Calculated properties

C12H12Ag2N8Zn (P-421c) / r²SCAN+rVV10 / stiffness coefficient c11: 46.2 GPa / stiffness coefficient c12: 10.1 GPa / stiffness coefficient c13: 16.2 GPa / stiffness coefficient c33: 27.7 GPa / stiffness coefficient c44: 11.0 GPa / stiffness coefficient c66: 8.0 GPa
La2AgSi3 (Imm2) / r²SCAN / stiffness coefficient c44: 61.9 GPa / stiffness coefficient c55: 56.6 GPa / stiffness coefficient c66: 58.9 GPa
orthorhombic AsLi2NaO4 (Pmn21) / r²SCAN / stiffness coefficient c11: 132 GPa / stiffness coefficient c12: 63.7 GPa / stiffness coefficient c13: 51.8 GPa / stiffness coefficient c22: 82.6 GPa / stiffness coefficient c23: 20.1 GPa / stiffness coefficient c33: 112 GPa
orthorhombic Al3Au4Ca2 (Cmce) / r²SCAN / stiffness coefficient c44: 31.8 GPa / stiffness coefficient c55: 52.5 GPa / stiffness coefficient c66: 14.0 GPa
tetragonal CuLaY (I4mm) / r²SCAN / stiffness coefficient c11: 81.3 GPa / stiffness coefficient c12: 27.9 GPa / stiffness coefficient c13: 34.5 GPa / stiffness coefficient c33: 62.8 GPa / stiffness coefficient c44: 20.6 GPa / stiffness coefficient c66: 26.6 GPa
tetragonal CuFeGa2Ir4 (P4/mmm) / r²SCAN / stiffness coefficient c11: 413 GPa / stiffness coefficient c12: 144 GPa / stiffness coefficient c13: 210 GPa / stiffness coefficient c33: 341 GPa / stiffness coefficient c44: 132 GPa / stiffness coefficient c66: 65.1 GPa
orthorhombic NiZn6 (Cmcm) / r²SCAN / stiffness coefficient c44: 66.3 GPa / stiffness coefficient c55: 32.1 GPa / stiffness coefficient c66: 55.2 GPa
BaLa(BO3)2 (C2/c) / r²SCAN / stiffness coefficient c44: 8.6 GPa / stiffness coefficient c55: 22.0 GPa / stiffness coefficient c66: 35.6 GPa / stiffness coefficient c15: -5.0 GPa / stiffness coefficient c25: -3.4 GPa / stiffness coefficient c35: 7.6 GPa